First-principles data

Crystal & Case & Theory & Remark & Gibbs energy of reaction at 25 °C [kJ/mol] \\
\hline
aqueous reaction H2O2 + H14Si9 (SMILES [SiH2]1[SiH]2[SiH2][SiH]3[SiH2][SiH]1[SiH2][SiH]3[SiH2]2) → H2O + H14OSi9 (SMILES O1[SiH]2[SiH2][SiH]3[SiH2][SiH]1[SiH2][SiH]([SiH2]2)[SiH2]3) & undissociated molecules at 1 mol/L in pure water, no explicit solvent & ωB97M-V/C-PCM//B3LYP-D4 & checked against only a few measurements & -471.9 \\